Computed values

the bcc Mo(110) / 44.5 O atoms per nm² / bcc Mo(110) junction, listed from the bottom up, close-packed rows parallel / r2SCAN (remark: an idealized interface; a lower structure may exist) / mean Bader charge of the interlayer's O atoms: -1.11 e / d_min(O-Mo): 1.77 angstrom